First-principles data

WLi₃NaO₅ [P1̄, No. 2] by DFT (r2SCAN) → calculated bandgap 4.0 eV
BeMg₂As₂ [I4̄2d, No. 122] by hybrid DFT (HSE06) → calculated bandgap 1.4 eV